First-principles data

## tetragonal Ir<sub>4</sub>U<sub>3</sub>Ge<sub>4</sub> (space group #115)
r2SCAN results
formation energy per atom: -0.7 eV/atom

## orthorhombic lutetium(III) oxide (Lu<sub>2</sub>O<sub>3</sub>) (space group #70)
PBE results
formation energy per atom: -3.3 eV/atom
experimental value: Lu2O3 (body-centred cubic, Ia-3): formation enthalpy = -448.9 kcal/mol (298.15 K)

## Zr4Ru5Rh2As6 (space group I4/mmm)
PBE results
formation energy per atom: -0.7 eV/atom

## orthorhombic NiZnF<sub>4</sub> (space group #65)
r²SCAN+U results
formation energy per atom: -2.5 eV/atom

## Na2HgSnSe4 (space group I-4)
r²SCAN+rVV10 results
formation energy per atom: -0.7 eV/atom

## monoclinic Ti<sub>5</sub>Ca<sub>2</sub>O<sub>12</sub> (space group #12)
r2SCAN results
formation energy per atom: -3.3 eV/atom

## monoclinic BeBaSiO<sub>4</sub> (space group #8)
PBE0 results
formation energy per atom: -3.1 eV/atom

## trigonal Mo<sub>2</sub>W<sub>3</sub>Se<sub>6</sub>Cl<sub>6</sub> (space group #157)
r²SCAN+rVV10 results
formation energy per atom: -0.9 eV/atom

## monoclinic Fe<sub>3</sub>Ca<sub>2</sub>O<sub>8</sub> (space group #5)
r2SCAN results
formation energy per atom: -2.1 eV/atom

## Y3SbTe2Cl2 (space group Cmmm)
r2SCAN results
formation energy per atom: -1.9 eV/atom

## CsBaYCl6 (space group P-6)
r²SCANh results
formation energy per atom: -2.7 eV/atom

## orthorhombic TlAu<sub>3</sub>K<sub>2</sub> (space group #51)
PBE results
formation energy per atom: -0.3 eV/atom

## rhombohedral AlAcF<sub>6</sub> (space group #166)
r²SCAN+rVV10 results
formation energy per atom: -4.3 eV/atom

## corundum-type indium sesquioxide (space group #167)
HSE06 results
formation energy per atom: -1.6 eV/atom
experimental value: formation enthalpy = -925.92 kJ/mol (α, 298 K)

## orthorhombic MoTa<sub>2</sub>B<sub>2</sub> (space group #65), NM calculation
PBE results
formation energy per atom: -0.6 eV/atom

## cubic SnTc<sub>2</sub>Pa (space group #225)
r2SCAN results
formation energy per atom: -0.2 eV/atom